Simulation summary

We ran PBE0-D3(BJ) on r2SCAN+rVV10 geometries on one He atom in glassy La₂Si₂O₇ (at one cell's lowest site, centred 2.96 Å from the nearest atom of the undisturbed glass, closest contact He to La 2.96 Å) (remark: not checked against measurements; a learned potential made the glass) and found that its ΔE_sol (free gas → dissolved state, negative if exothermic) is -0.05 eV. We ran DLPNO-CCSD(T)/CBS//B3LYP-D4 plus ωB97M-V/SMD solvation on the aqueous cleavage of the Si-N bond of SiF3-NHBH2 (a cluster model of SiBN) by HF2⁻ (3 further explicit waters, etchant at 1 mol/L, associative path) (remark: this method missed its lab check; no saddle was found, so a constrained structure stands in for it) and found that its G(TS1) − G(separated reactants) for Si–F formation at 25 °C is 31.8 kJ/mol. We ran r2SCAN on HSE06 geometries on Na on C's site in C (Fd-3m) (charge 0, spin 3/2, about Td symmetry, nucleus: C with 4 C at 1.54 to 1.55 Å, 2.54 Å from the atom with the most spin, mean of 12 alike) (remark: in a test radical the isotropic part was over 25% off the all-electron value) and found that its isotropic ¹³C hyperfine coupling constant is 4.13 MHz and its dipolar ¹³C hyperfine coupling constant T (A∥ = a_iso + 2T) is -0.45 MHz. We ran CCSD(T)//ωB97X-D3(BJ) on the gas-phase dissociative electron attachment e⁻ + PhNMe2 → C7H8N⁻ (SMILES C[N]c1ccccc1) + CH3 (parent molecule: N,N-dimethylaniline) (remark: not checked against measurements) and found that its thermochemical threshold at 0 K is 1.36 eV. When Zn-doped layered hexagonal BeO (50% of cation sites, layers held flat) (stress-free, one quasi-random Be24Zn24O48 cell) is calculated with HSE06 on r2SCAN+rVV10 geometries (remark: not checked against measurements), the energy relative to the wurtzite-type (B4) structure is 230.9 meV per formula unit. When the gas-phase dissociative electron attachment e⁻ + NbCl5(OMe2) → NbCl4(OMe2) + Cl⁻ is calculated with B2GP-PLYP-D3(BJ)//ωB97X-D3(BJ) (remark: not checked against measurements), the thermochemical threshold at 0 K is -0.52 eV. We ran r2SCAN meta-GGA on a Zn atom (bonded to 4 O; 3.29 Å from the defect) at an O vacancy holding one H (charge -1; as H on metal; the missing O was bonded to 1 Ga and 2 Zn; nearest metals Ga at 1.5 Å, Zn at 1.5 Å, Zn at 1.9 Å, Zn at 3.1 Å and Zn at 3.2 Å) in amorphous Ga-Zn oxide (Ga:Zn = 1:5) (remark: such values missed their lab check; a learned potential made the glass; it may ionize in a larger cell; metals trap two of the electrons, and in HSE06 such forms are almost never as stable as charge +1) and found that its C_Q(⁶⁷Zn) is -22.4 MHz and its η (EFG) is 0.58. When the Ti(Al)-Hᵢ complex in wurtzite aluminum nitride (No. 186) (net spin 0 μB at charge +2 and 1 μB at charge +1, in a metastable form at charge +1) is calculated with HSE06 hybrid DFT (remark: one charge is never the lowest (negative U); the pair isn't bound at some charges), the ΔQ in the one-dimensional configuration coordinate diagram (+2/+1) is 1.13 amu^½ Å and the largest atomic displacement between the +2 and +1 charge states is 0.10 Å. When H(As) in zinc-blende indium(III) arsenide (neutral, H relaxed off the site, like an interstitial beside a vacancy, 1e20 defects/cm³) is calculated with HSE06 (partly with r2SCAN force constants) + T-matrix and Boltzmann transport (remark: the same calculation in r2SCAN missed its lab check; from a small supercell, whose images affect the defect strongly), the thermal conductivity (lattice part, 200 K) is 14.0 W/m-K, the thermal conductivity (lattice part, 400 K) is 8.56 W/m-K and the thermal conductivity (lattice part, 600 K) is 6.25 W/m-K. We ran PBEsol on HSE06 geometries on the Be(Ga)-Li(Ga) complex in beta-gallium(III) oxide (No. 12) (charge -2, spin 1/2, on the Ga site with 4 O at a mean 1.84 Å and the Ga site with 6 O at a mean 2.00 Å, about C1 symmetry, nucleus: O with 1 Be at 1.66 Å and 2 Ga at 1.93 Å, 2.6 Å from the atom with the most spin) and found that its ¹⁷O Fermi contact term is -4.13 MHz, its electron–nuclear dipolar coupling constant T for ¹⁷O (A∥ = A_iso + 2T) is -12.7 MHz, its CQ(¹⁷O) is 4.09 MHz and its site spin magnetisation (Voronoi-cell integration) is 0.080 electrons. When CH₃I/ScSi(010) (Sc/Si-terminated, axis convention c < a < b) is calculated with detailed balance with unit sticking on RPBE//rev-vdW-DF2 (remark: the same calculation in rev-vdW-DF2 missed its lab check on binding energies), the log10 of the rate constant for desorption in s⁻¹ at 200 °C is 11.5, the log10 of the rate constant for desorption in s⁻¹ at 300 °C is 12.0 and the log10 of the rate constant for desorption in s⁻¹ at 400 °C is 12.4. When an O atom (bonded to 3 Ga; 2.58 Å from the defect) at an O vacancy with two H 3.9 and 4.1 Å away (charge 0; as two H on metals; the missing O was bonded to 3 Ga; the metals nearest to the vacant site are Ga at 2.1 Å, Ga at 2.1 Å, Ga at 2.8 Å, Ga at 2.9 Å and Ga at 2.9 Å) in indium gallium oxide (amorphous, 1 In per 5 Ga) is calculated with HSE06 on r2SCAN geometries (remark: such values missed their lab check; a learned potential made the glass; includes a lasting rearrangement of the glass), the electric quadrupole coupling constant C_Q of the O-17 nucleus is 5.34 MHz. We ran HSE06 hybrid DFT on Pt(Ga) in α-gallium(III) nitride (charge +1, spin 1, about Cs symmetry, nucleus: N with 3 Ga at 1.95 to 1.96 Å and 1 Pt at 2.11 Å, 2.11 Å from the atom with the most spin) (remark: the ground state is unsure) and found that its p contribution to the site's PAW-sphere spin magnetisation is 0.224 electrons. When gaseous IrH(SiH2Cl)Cl(CO)3 is calculated with ωB97X-D3(BJ), the μ_tot is 4.25 D. When the reaction Ru(Me-amd)2(CO)2* → Ru(CH3NC(CH3)NCH2)(Me-amd)(CO)2* + H* on Ru(10-15) precovered with 5.9 Si per nm² (1.69 nm² cell, Me-amd: N,N'-dimethylacetamidinate) is calculated with r2SCAN+rVV10//rev-vdW-DF2 (remark: the same calculation in rev-vdW-DF2 missed its lab check on clean surfaces' barriers), the TS energy vs. gas-phase reactant is -2.24 eV. When a (100) slab of the tetragonal P42/nmc polymorph of HfO₂ between short-circuited Ru(0001) capacitor plates (8 cation planes thick, clamped to the polar phase's lattice, pseudocubic indices, fourfold axis in the plane along the polar phase's long axis, hcp Ru strained to fit the film, abrupt single-domain model, at the narrower of its two interfaces) is calculated with r2SCAN+rVV10 (remark: not checked against measurements; the electrode is strained by up to 6.4%; the film's middle turned polar; the film reconstructed here), the interfacial separation (outermost film cations to first electrode plane) is 2.60 Å, the buckling of the first electrode layer is 0.26 Å, the area-normalized Bader charge of the adjacent half-electrode is -0.97 e/nm², the mean Bader charge q_Bader of the film's outermost O is -1.22 e and the signed distance from the film's outermost cation plane to its outermost oxygen atom (outward positive) is 0.97 Å.